First-principles data

TiZrSn2P2 in P4mm
functional: vdW-DF3-opt1
remark: doubtful: it includes the strain energy of another functional's geometry
enthalpy of formation: -0.4 eV per atom

GaAlB<sub>3</sub>N<sub>5</sub> in R3m, 10 GPa
functional: TASK
calculated bandgap energy: 3.4 eV